Ag2F3 (R-3c) was studied in DFT (r2SCAN), where its minimum Ag–F interatomic distance equals 2.28 angstrom.
LiNd5S8 (I-4, #82) was studied in DFT (r2SCAN), where its CBM effective mass equals 0.65 m_0.
Within r²SCAN+rVV10 shifted to the HSE06 gap, CsPuCl5 (C2/c, #15) is found to have a refractive index (589 nm, 21° from c) of 1.82, a refractive index at 589 nm in a direction 48° from the a axis of 1.84 and a refractive index at 589 nm for light polarized along b of 1.92.
TiNbC (P3m1) was studied in DFT (r2SCAN), where its optical absorption per unit volume of a small spherical particle in water between 400 and 700 nm equals 12 μm²/μm³ and its optical absorption per unit volume of a small spherical particle in water between 700 and 1350 nm equals 4.8 μm²/μm³.
Within DFT (r2SCAN), Mg2IrCu (P4/mmm, #123) is found to have an optical absorption per unit volume of a small spherical particle in water between 400 and 700 nm of 20 μm²/μm³ and an optical absorption per unit volume of a small spherical particle in water between 700 and 1350 nm of 3.6 μm²/μm³.
Within DFT (r2SCAN), LaPdSn2 (Cmcm, #63) is found to have a n(Sn 5s) per atom summed over filled states of 1.3, an occupied Sn 5s band centre relative to EF of -7.76 eV, a n(Sn 5p) per atom summed over filled states of 2.7 and an occupied Sn 5p band centre relative to EF of -2.89 eV.
Within DFT (r2SCAN), PdAg2Al6 (Immm, #71) is found to have a rigidity modulus of 35.1 GPa, a Young's modulus E of 94.4 GPa, a Poisson's ratio ν of 0.34, a D_calc of 4.96 g/cm³, a bulk modulus B of 101 GPa and a universal anisotropy factor AU of 0.52.
Within DFT (r2SCAN), MnCo2Zn (P4/mmm, #123) is found to have a ħω_p (intraband, unscreened) of 3.40 eV, a minimum unscreened plasma energy over polarizations of 1.87 eV, an energy of the lowest plasmon mode of 14.00 eV, a solar absorptance at zero transmittance of 43 %, a daylight transmittance of a 10 nm film of 20 % and a hyperbolic bandwidth of 0.00 eV.